Computed values

| compound | space group | system | theory | remark | energy of formation [eV per atom] |
|---|---|---|---|---|---|
| WRu4NiAl2 | R-3m | - | r2SCAN | - | -0.37 |
| Pb5GeO8 | P-1, no. 2 | - | r2SCAN+rVV10 | - | -1.38 |
| PbBePSb | Cc, no. 9 | - | PBEsol | - | 0.08 |
| FeYKCl6 | P312, no. 149 | - | r2SCAN | - | -2.04 |
| LuY3S4Te2 | P-1, no. 2 | P-1 order with 43% unlike pairs | PBEsol | - | -1.86 |
| BaAg2GeSi | I4mm | - | r2SCAN | - | -0.32 |
| Ni7Cr | P4/mmm, no. 123 | - | PET-OMat-S (machine-learned potential) | - | 0.01 |
| NiPtCoFe | Pmmm, no. 47 | - | MACE-MPA-0 (machine-learned potential) | - | -0.14 |
| In3Au4Sb | I4/mmm, no. 139 | - | BEEF-vdW | doubtful: it includes the strain energy of another functional's geometry | -0.09 |
| Na2I3BrF2 | I4mm, no. 107 | - | PET-MAD-S 1.6 (machine-learned potential) | - | -1.38 |
| Mo3TaSe6Te2 | Cm, no. 8 | - | PET-MAD-S 1.6 (machine-learned potential) | doubtful: it includes the strain energy of another functional's geometry | -0.66 |
| Ga7P6Sb | R3m, no. 160 | - | SevenNet-0 (machine-learned potential) | - | -0.36 |
| W2Mo4AlGa | P1 | - | r2SCAN+SOC | doubtful: it includes the strain energy of another functional's geometry | -0.15 |
| Zn2Pb3S2Te3 | Imm2, no. 44 | - | r2SCAN | - | -0.41 |
| ordered Ba0.5Sr0.5Tl2Se2 | P2/m, no. 10 | - | MACE-MPA-0 (machine-learned potential) | doubtful: it includes the strain energy of another functional's geometry | -1.03 |
| W3Ta5 | Im-3m, no. 229 | - | optB86b-vdW | - | -0.06 |
| BaSbAs | P21/m, no. 11 | - | OFR2 | doubtful: it includes the strain energy of another functional's geometry | -0.88 |
| Mn6Mo2NbSi3 | C2/m, no. 12 | - | AM05 | doubtful: it includes the strain energy of another functional's geometry | -0.38 |
| Ga6PAs5 | C2 | - | PBEsol | - | -0.33 |
| ThSF2 | Pmmn, no. 59 | - | PBEsol | - | -3.37 |
| Zn2MnPbBaAs2O2 | I4mm, no. 107 | - | WC | doubtful: it includes the strain energy of another functional's geometry | -1.04 |
| AlPdMg2 | P63/mmc, no. 194 | - | PET-OMat-S (machine-learned potential) | - | -0.50 |
| ordered NaMgAs0.5P0.5 | P-4m2, no. 115 | - | PBEsol | - | -0.52 |
| Zn4Pd3CuBa2 | C222, no. 21 | - | HSE06 | - | -0.47 |
| CsAg2AuS2 | C2/c | - | LDA | doubtful: it includes the strain energy of another functional's geometry | -0.43 |
| Al2MgSe4 | Ima2, no. 46 | Ima2 order | BEEF-vdW | - | -0.96 |
| Cd2Zn2STe3 | R3m | - | PET-OMAD-S (machine-learned potential) | - | -0.38 |
| CuPt5 | Cmmm, no. 65 | - | LDA | doubtful: it includes the strain energy of another functional's geometry | -0.05 |
| MoNbSe4 | Pm, no. 6 | - | LDA | doubtful: it includes the strain energy of another functional's geometry | -0.80 |
| PoCl2 | P4/mmm | started as P4/mmm | MS1 | - | -0.15 |
| Ni2TiZr2Si3 | Cmc21, no. 36 | - | HSE06 | - | -0.93 |
| KSrAs | P4/nmm | - | LDA | - | -0.79 |